hexagonal Pb₃CuZr₅ (space group P6₃/mcm), under biaxial strain of -1% in the (101̄0) plane by PBE => density of states N(E) averaged over approximately EF ± 0.4 eV 0.771 states/eV per atom, E_strain 2.911 meV/atom, mean in-plane normal stress in the tension-positive convention -2.142 GPa
In2AlSb3 (space group I-4m2), +1% biaxial strain in the (001) plane, other dimensions held by PBEsol => E_strain 2.047 meV/atom, mean in-plane normal stress in the tension-positive convention 0.987 GPa
Sn2Si3Ge5 (space group I-4m2), -0.8% uniaxial strain along [110] by PBEsol => a-axis length 4.059 Å, cell parameter along the c axis 28.92 Å, theoretical density 4.774 g/cc, mean nearest-neighbor separation 2.459 Å, smallest first-neighbour distance of tin 2.594 Å, longest center-to-vertex distance in the Sn coordination polyhedron 2.594 Å
rhombohedral GaInNSb (space group R3m), under biaxial strain of +2% in the (0001) plane by PBEsol (remark: doubtful) => average Fermi velocity 4.666 10⁵ m/s, E_strain 6.152 meV/atom
orthorhombic TaLuO₄ (space group Cmmm), using the ScTaO₄ cell parameters by PBEsol => computed band-gap energy 2.74 eV
AlB6N7 (space group Fmm2), at 1 GPa by GLLB-SC => computed band-gap energy 5.59 eV
triclinic SnGeSi₄ (space group P1̄) by HSE03 => computed Eg (direct) 1.287 eV
HfO2 (space group Pca21), -1% uniaxial strain along [100] by HSE06@PBE => computed band-gap energy 6.29 eV [expt.: unstrained HfO2 (amorphous): band gap = 5.7 eV (electron energy loss spectroscopy)]
trigonal Pb₂GeS₂Se (space group P3m1) by PET-OMAD-S (machine-learned potential) => lowest zone-center optical phonon frequency (negative if imaginary) 19.53 cm⁻¹
trigonal GeSi₄C (space group P3m1) by PBEsol => cell volume per atom 17.0 Å3/atom
tetragonal Hf₂CaPbO₆ (space group I4̄2m) by MACE-MPA-0 (machine-learned potential) => cell volume per atom 13.7 Å3/atom
hexagonal AlWTi (space group P6̄m2), 7.5 GPa by PBEsol => cell volume per atom 14.9 Å3/atom
2H-WSSe, under biaxial strain of +2% in the (0001) plane by PBE+D3(BJ) => cell volume per atom 19.2 Å3/atom
trigonal Ga₂NP (space group P3m1), uniaxial [0001] strain of +2.4%, laterally clamped by r2SCAN => mean nearest-neighbor separation 2.085 Å, smallest first-neighbour distance of nitrogen 1.982 Å, longest center-to-vertex distance in the N coordination polyhedron 2.111 Å
hexagonal NiAuO₂ (space group P6₃/mmc), +1.5% uniaxial strain parallel to [11̄00] by PBEsol => avg. transverse strain εT -0.510 %
CoN (space group F-43m) by PET-OMat-S (machine-learned potential) => bulk modulus K 240 GPa